Relaxed structures from a DFT study of Fe on In's site at the In core of the 90° Shockley partial in InP (F-43m)

They can include metastable forms and reference structures, such as a clean host or a free molecule. Learned potentials proposed many of the starting structures, and made any amorphous part.

The defect in the dipole's cell (FeIn287P288, charge -1, net moment 2 μB), relaxed in r2SCAN:
576
Lattice="20.4103 -20.5032 0.021 22.9027 20.5032 -0.0398 0 0 16.707" pbc="T T T"
P 16.286 -14.089 0.018
In 18.706 -13.238 0.014
P 11.418 -10.67 0.029
P 18.677 -10.676 0.01
In 21.092 -9.824 0.005
P 21.134 -7.262 0.004
In 8.962 -6.361 0.021
In 23.544 -6.4 -0.002
In 30.707 -6.426 0.013
P 30.787 -3.861 -0.007
P 37.698 -3.917 0
P 8.875 -3.804 0.021
In 3.985 -2.979 0.017
P 3.635 -0.431 0.036
In 1.198 0.431 0.014
In 8.28 0.43 0.027
P 36.891 2.938 0.007
In 17.366 3.909 -0.002
In 39.305 3.853 -0.014
P 24.595 6.421 -0.009
P 31.884 6.356 0.033
P 17.441 6.451 0.004
In 34.309 7.249 0.001
In 19.83 7.291 -0.006
In 27.018 7.265 -0.004
P 12.652 9.803 -0.016
P 19.841 9.842 0.002
P 27.055 9.828 -0.005
In 15.045 10.639 0.025
In 22.239 10.697 -0.007
In 29.476 10.685 0.007
P 29.45 13.25 -0.01
P 22.191 13.254 -0.007
In 17.396 14.041 -0.006
In 24.596 14.107 -0.013
P 24.475 16.663 -0.022
In 19.647 17.5 -0.021
In 31.875 3.773 0.092
P 15.009 13.186 0.074
In 14.536 0.598 0.213
In 33.195 -3.079 0.259
P 33.942 -0.61 0.871
In 12.041 0.596 1.451
P 35.999 -0.617 1.764
P 12.748 -3.712 1.924
In 12.671 -6.291 2.03
P 30.019 -0.494 1.97
P 22.916 -0.424 2.048
In 25.363 0.445 1.977
P 11.423 3.043 2.01
In 6.761 3.904 2.039
In 13.785 3.941 2.049
In 9.071 7.284 2.03
P 22.882 20.065 2.042
P 17.641 -17.505 2.105
In 20.052 -16.651 2.102
P 19.921 -14.095 2.099
P 27.088 -14.055 2.069
In 15.032 -13.267 2.106
In 22.328 -13.244 2.091
P 15.035 -10.684 2.097
P 22.288 -10.686 2.09
P 29.451 -10.677 2.075
In 31.861 -9.893 2.086
In 10.216 -9.766 2.121
In 17.462 -9.822 2.099
In 24.689 -9.826 2.085
P 31.846 -7.357 2.085
P 17.51 -7.253 2.099
P 24.718 -7.269 2.084
P 10.234 -7.179 2.107
In 19.937 -6.402 2.092
In 27.118 -6.42 2.078
P 27.218 -3.862 2.064
P 5.238 -3.818 2.116
P 20.083 -3.84 2.093
In 36.516 -3.129 2.104
In 22.509 -2.967 2.074
In 29.616 -3.037 2.072
In 7.661 -2.915 2.142
In 15.27 -2.928 2.062
P 15.902 -0.444 2.125
In 4.833 0.432 2.13
In 18.268 0.43 2.11
In 40.875 0.447 2.061
P 4.404 2.974 2.078
P 18.502 2.987 2.083
P 25.699 2.991 2.054
In 35.549 3.711 2.087
In 28.159 3.818 2.06
In 20.893 3.859 2.082
P 35.51 6.313 2.077
P 21.002 6.417 2.085
P 28.241 6.388 2.076
P 13.843 6.477 2.082
In 30.677 7.236 2.125
In 16.245 7.271 2.092
In 23.404 7.282 2.083
P 16.247 9.816 2.109
P 23.438 9.841 2.085
P 30.706 9.819 2.095
In 18.636 10.674 2.093
In 25.849 10.697 2.084
P 18.586 13.226 2.097
P 25.818 13.259 2.079
In 20.974 14.093 2.082
In 28.235 14.125 2.082
P 20.844 16.649 2.072
In 23.233 17.515 2.061
In 34.228 -6.535 2.211
P 7.285 -0.373 2.225
P 33.03 2.881 2.233
P 34.167 -4 2.382
In 32.333 0.407 2.595
P 12.314 -0.423 3.837
In 28.809 0.422 4.015
In 37.089 0.418 4.042
P 30.632 -4.072 4.143
In 26.076 -2.987 4.15
In 11.645 -2.887 4.09
P 26.416 -0.438 4.121
P 39.584 -0.431 4.079
P 14.922 2.975 4.122
P 7.879 3.108 4.144
In 39.297 3.835 4.145
In 10.269 3.943 4.106
P 10.26 6.485 4.12
In 19.635 17.53 4.149
P 21.237 -17.522 4.193
In 23.634 -16.663 4.188
P 16.28 -14.104 4.19
P 23.511 -14.109 4.183
In 25.904 -13.251 4.175
In 18.702 -13.249 4.187
P 11.421 -10.685 4.199
P 18.676 -10.686 4.183
P 25.854 -10.7 4.175
In 28.25 -9.87 4.166
In 13.833 -9.769 4.178
In 21.091 -9.833 4.18
P 21.131 -7.271 4.177
P 28.243 -7.33 4.168
P 13.857 -7.183 4.153
In 30.657 -6.593 4.178
In 16.307 -6.365 4.188
In 23.539 -6.407 4.171
In 9.033 -6.244 4.198
P 37.694 -3.887 4.217
P 16.424 -3.801 4.194
P 23.669 -3.848 4.162
P 9.072 -3.639 4.201
In 3.946 -2.992 4.19
In 18.889 -2.964 4.18
P 3.559 -0.447 4.162
P 19.345 -0.431 4.242
In 1.15 0.43 4.162
In 14.704 0.403 4.194
In 21.775 0.438 4.177
P 29.348 2.942 4.171
P 22.08 2.989 4.164
P 36.857 2.968 4.16
In 17.309 3.836 4.163
In 24.5 3.854 4.151
P 17.408 6.395 4.179
P 24.615 6.417 4.163
P 31.876 6.351 4.235
In 34.311 7.229 4.171
In 12.657 7.292 4.167
In 19.801 7.258 4.173
In 27.036 7.275 4.164
P 12.644 9.83 4.17
P 19.826 9.815 4.179
P 27.081 9.845 4.166
In 15.052 10.622 4.206
In 22.222 10.682 4.173
In 29.504 10.726 4.177
P 22.175 13.239 4.171
P 29.513 13.308 4.164
In 17.391 14.062 4.191
In 24.578 14.095 4.163
P 24.444 16.65 4.154
In 31.848 3.77 4.316
P 15.027 13.158 4.255
In 8.369 0.591 4.367
In 32.922 -3.126 4.456
P 32.223 -0.637 5.045
In 10.849 0.598 5.624
P 30.158 -0.647 5.913
P 27.171 -3.903 6.248
In 29.567 -3.141 6.218
P 36.1 -0.477 6.183
In 40.822 0.431 6.185
In 25.331 0.455 6.245
P 11.436 3.042 6.169
In 20.883 3.842 6.249
In 28.126 3.845 6.238
In 13.823 3.863 6.222
P 13.838 6.419 6.238
In 9.066 7.283 6.216
In 23.401 7.265 6.25
P 25.804 13.238 6.248
In 28.219 14.098 6.244
P 20.834 16.661 6.242
In 23.223 17.526 6.238
P 22.869 20.078 6.212
P 17.61 -17.516 6.28
In 20.029 -16.666 6.282
P 19.908 -14.106 6.28
P 27.086 -14.069 6.277
In 22.317 -13.257 6.276
In 15.071 -13.225 6.281
P 15.049 -10.653 6.267
P 22.277 -10.697 6.272
P 29.448 -10.677 6.257
In 31.854 -9.874 6.282
In 10.219 -9.777 6.287
In 17.476 -9.813 6.272
In 24.677 -9.839 6.266
P 17.521 -7.251 6.267
P 24.699 -7.284 6.263
P 31.84 -7.339 6.289
P 10.232 -7.189 6.282
In 27.102 -6.457 6.262
In 19.946 -6.402 6.267
In 12.67 -6.304 6.268
P 5.208 -3.852 6.267
P 20.089 -3.844 6.263
P 12.739 -3.721 6.272
In 22.514 -2.977 6.257
In 36.484 -3.02 6.289
In 7.619 -2.931 6.262
In 15.24 -2.913 6.306
P 6.998 -0.443 6.291
P 22.916 -0.435 6.275
In 4.635 0.419 6.291
In 18.097 0.435 6.314
P 4.388 2.977 6.262
P 18.477 2.979 6.257
P 25.679 2.999 6.252
In 35.638 3.828 6.291
In 6.758 3.885 6.258
P 20.996 6.403 6.257
P 28.231 6.407 6.26
P 35.558 6.395 6.261
In 16.231 7.255 6.269
In 30.666 7.257 6.306
P 16.241 9.803 6.294
P 23.433 9.826 6.256
P 30.701 9.832 6.272
In 18.631 10.666 6.267
In 25.845 10.678 6.253
P 18.586 13.218 6.275
In 20.968 14.103 6.255
In 34.231 -6.52 6.355
P 15.636 -0.375 6.425
P 33.209 2.944 6.401
P 34.172 -3.986 6.459
In 33.749 0.444 6.785
P 10.563 -0.453 7.972
P 26.626 -0.436 8.25
In 29.127 0.422 8.166
P 13.883 -7.218 8.345
P 30.731 -3.905 8.343
P 23.683 -3.841 8.347
In 26.092 -2.964 8.335
In 11.273 -2.909 8.263
P 39.736 -0.443 8.312
In 21.713 0.438 8.346
In 37.312 0.372 8.279
P 7.945 2.968 8.312
P 22.051 2.986 8.348
P 29.393 2.967 8.3
P 14.996 3.103 8.335
In 39.29 3.842 8.343
In 10.29 3.914 8.256
In 24.475 3.858 8.339
P 24.593 6.414 8.347
P 10.257 6.455 8.296
In 12.659 7.261 8.321
In 19.828 7.288 8.347
P 12.65 9.8 8.334
P 27.052 9.819 8.348
In 22.235 10.696 8.344
P 29.442 13.238 8.341
P 22.184 13.253 8.341
In 24.589 14.105 8.335
P 24.463 16.662 8.321
In 19.626 17.507 8.336
P 21.237 -17.524 8.372
In 23.636 -16.668 8.376
P 16.282 -14.096 8.373
P 23.52 -14.108 8.366
In 18.701 -13.243 8.37
In 25.908 -13.225 8.363
P 11.419 -10.678 8.381
P 18.674 -10.679 8.364
P 25.872 -10.674 8.356
In 13.84 -9.793 8.364
In 21.089 -9.827 8.36
In 28.274 -9.839 8.351
P 21.132 -7.265 8.358
P 28.285 -7.288 8.352
In 30.683 -6.456 8.368
In 8.952 -6.376 8.371
In 16.324 -6.387 8.362
In 23.542 -6.403 8.354
P 37.673 -3.894 8.372
P 8.857 -3.822 8.365
P 16.463 -3.83 8.364
In 3.971 -2.981 8.362
In 18.91 -2.981 8.359
P 3.58 -0.438 8.435
P 19.292 -0.44 8.385
In 1.146 0.425 8.371
In 8.19 0.391 8.362
P 36.881 2.931 8.36
In 17.369 3.903 8.351
P 17.438 6.447 8.357
P 31.885 6.352 8.39
In 34.314 7.238 8.358
In 27.017 7.257 8.352
P 19.839 9.839 8.356
In 15.042 10.644 8.381
In 29.473 10.675 8.363
P 15.001 13.189 8.433
In 17.38 14.063 8.357
In 31.879 3.768 8.453
In 33.112 -3.061 8.582
In 14.515 0.595 8.553
P 33.818 -0.648 9.111
In 11.997 0.63 9.75
P 12.72 -3.683 10.322
P 35.98 -0.529 10.252
In 25.372 0.439 10.336
P 11.429 3.073 10.342
P 27.106 -14.093 10.435
In 22.325 -13.247 10.45
P 22.286 -10.689 10.445
P 29.457 -10.694 10.434
In 31.863 -9.893 10.439
In 24.686 -9.829 10.444
P 31.849 -7.358 10.438
P 24.714 -7.274 10.44
In 19.939 -6.406 10.449
In 27.114 -6.428 10.435
In 12.662 -6.272 10.403
P 27.209 -3.871 10.424
In 22.513 -2.971 10.433
In 29.606 -3.044 10.43
In 15.248 -2.919 10.43
P 29.997 -0.502 10.353
P 22.922 -0.429 10.412
In 40.876 0.439 10.418
P 4.43 2.969 10.436
P 18.473 2.978 10.448
P 25.701 2.987 10.411
In 20.872 3.849 10.44
In 28.163 3.812 10.415
In 6.808 3.857 10.402
In 13.788 3.966 10.39
P 35.511 6.302 10.435
P 20.993 6.408 10.439
P 28.242 6.382 10.431
P 13.842 6.496 10.431
In 9.084 7.264 10.398
In 16.247 7.278 10.444
In 23.395 7.276 10.436
P 23.432 9.836 10.435
In 18.635 10.679 10.445
In 25.844 10.694 10.434
P 18.584 13.23 10.445
P 25.812 13.256 10.427
In 20.972 14.094 10.432
In 28.23 14.12 10.431
P 20.845 16.646 10.418
In 23.232 17.511 10.41
P 22.88 20.059 10.411
P 17.633 -17.511 10.461
In 20.042 -16.655 10.461
P 19.919 -14.098 10.454
In 15.029 -13.273 10.463
P 15.035 -10.689 10.454
In 10.217 -9.774 10.472
In 17.461 -9.826 10.454
P 17.512 -7.257 10.458
P 10.232 -7.187 10.457
P 5.229 -3.821 10.459
P 20.088 -3.845 10.453
In 36.508 -3.021 10.469
In 7.651 -2.927 10.487
In 4.851 0.425 10.501
In 18.165 0.425 10.502
In 35.565 3.691 10.46
In 30.68 7.227 10.484
P 16.246 9.821 10.464
P 30.706 9.811 10.451
In 34.224 -6.497 10.563
P 7.332 -0.378 10.622
P 15.758 -0.414 10.562
P 33.041 2.863 10.587
P 34.165 -3.965 10.702
In 32.339 0.378 10.906
P 11.887 -0.287 12.218
In 37.225 0.415 12.348
In 28.809 0.425 12.39
P 21.251 -17.52 12.545
In 23.651 -16.665 12.54
P 16.288 -14.099 12.545
P 23.519 -14.11 12.536
In 25.916 -13.26 12.528
In 18.705 -13.245 12.54
P 18.68 -10.684 12.537
P 25.861 -10.707 12.528
In 28.257 -9.873 12.52
In 13.831 -9.768 12.531
In 21.093 -9.832 12.533
P 21.136 -7.273 12.531
P 28.25 -7.332 12.523
P 13.856 -7.181 12.509
In 30.662 -6.587 12.529
In 16.306 -6.364 12.542
In 23.541 -6.406 12.525
In 9.02 -6.275 12.548
P 30.644 -4.066 12.5
P 37.711 -3.877 12.546
P 16.418 -3.802 12.548
P 23.676 -3.85 12.52
P 9.032 -3.681 12.549
In 3.954 -2.996 12.543
In 18.883 -2.969 12.535
In 26.082 -2.989 12.512
In 11.546 -2.832 12.462
P 3.588 -0.451 12.53
P 26.421 -0.441 12.482
P 39.7 -0.433 12.493
In 1.175 0.433 12.517
In 21.753 0.435 12.524
P 29.354 2.943 12.53
P 7.968 3.047 12.505
P 14.869 3.001 12.489
P 22.07 2.985 12.517
P 36.88 2.967 12.536
In 17.275 3.83 12.526
In 39.301 3.841 12.507
In 10.346 3.908 12.502
In 24.492 3.851 12.502
P 17.395 6.391 12.533
P 24.608 6.415 12.515
P 10.281 6.456 12.486
In 34.313 7.227 12.523
In 12.664 7.3 12.528
In 19.791 7.253 12.526
In 27.03 7.272 12.514
P 12.647 9.837 12.526
P 19.823 9.81 12.528
P 27.074 9.841 12.518
In 22.22 10.679 12.524
In 29.497 10.717 12.529
P 22.177 13.236 12.52
P 29.499 13.297 12.515
In 17.394 14.076 12.537
In 24.58 14.093 12.515
P 24.451 16.648 12.503
In 19.661 17.531 12.507
P 11.42 -10.686 12.554
P 19.317 -0.435 12.592
In 14.429 0.462 12.59
P 31.882 6.336 12.593
In 15.053 10.635 12.559
P 15.028 13.173 12.602
In 8.608 0.554 12.723
In 31.862 3.748 12.669
In 32.938 -3.115 12.79
P 32.261 -0.626 13.427
Fe 11.056 0.607 14.143
P 30.187 -0.631 14.278
P 36.182 -0.476 14.495
P 17.628 -17.512 14.639
In 20.042 -16.658 14.634
P 19.916 -14.099 14.631
P 27.106 -14.086 14.62
In 22.323 -13.251 14.625
In 15.075 -13.222 14.63
P 15.052 -10.653 14.616
P 22.283 -10.691 14.624
P 29.458 -10.679 14.611
In 31.86 -9.866 14.638
In 10.218 -9.775 14.641
In 17.479 -9.814 14.623
In 24.683 -9.831 14.612
P 17.525 -7.254 14.615
P 24.709 -7.277 14.615
P 31.85 -7.327 14.643
P 10.23 -7.188 14.637
In 19.949 -6.405 14.618
In 27.112 -6.447 14.613
In 12.661 -6.283 14.611
P 27.195 -3.894 14.607
P 5.219 -3.84 14.625
P 20.092 -3.849 14.611
P 12.715 -3.697 14.602
In 29.593 -3.122 14.574
In 22.515 -2.978 14.609
In 36.521 -3.023 14.623
In 7.637 -2.938 14.623
In 15.217 -2.902 14.647
P 7.149 -0.42 14.622
P 22.919 -0.437 14.61
In 4.742 0.43 14.611
In 18.04 0.435 14.643
In 40.911 0.442 14.56
In 25.326 0.46 14.591
P 11.413 2.894 14.562
P 4.423 2.981 14.606
P 18.461 2.976 14.609
P 25.679 3.003 14.601
In 20.87 3.84 14.599
In 35.658 3.844 14.639
In 6.807 3.861 14.605
In 13.755 3.856 14.605
In 28.125 3.854 14.587
P 13.827 6.414 14.602
P 20.992 6.402 14.61
P 28.23 6.414 14.611
P 35.56 6.407 14.619
In 16.221 7.248 14.625
In 9.083 7.277 14.574
In 23.397 7.267 14.602
P 16.239 9.799 14.644
P 23.433 9.828 14.609
P 30.701 9.832 14.624
In 18.631 10.659 14.617
In 25.845 10.683 14.607
P 18.593 13.211 14.615
P 25.809 13.244 14.602
In 20.977 14.095 14.61
In 28.225 14.106 14.6
P 20.854 16.65 14.598
In 23.243 17.52 14.596
P 22.932 20.073 14.581
In 34.242 -6.507 14.707
P 15.558 -0.356 14.739
In 30.666 7.256 14.654
P 34.198 -3.964 14.804
P 33.233 2.933 14.77
In 33.878 0.45 15.121
P 10.647 -0.381 16.267
In 29.112 0.434 16.509
In 37.375 0.4 16.55
In 11.28 -2.853 16.605
P 26.617 -0.43 16.599
In 10.311 3.9 16.611
P 21.25 -17.521 16.721
In 23.646 -16.661 16.714
P 23.527 -14.101 16.711
In 25.912 -13.211 16.691
P 25.881 -10.659 16.699
In 13.841 -9.793 16.709
In 28.283 -9.818 16.696
P 28.305 -7.263 16.703
P 13.886 -7.22 16.677
In 16.326 -6.387 16.703
P 16.464 -3.831 16.691
P 23.686 -3.838 16.698
In 18.91 -2.98 16.701
In 26.094 -2.959 16.683
P 19.314 -0.442 16.678
P 39.772 -0.447 16.66
In 21.725 0.443 16.672
P 7.948 2.989 16.695
P 22.057 2.99 16.691
P 29.389 2.976 16.65
P 14.996 3.11 16.691
In 24.477 3.865 16.686
P 10.262 6.447 16.658
In 12.658 7.264 16.685
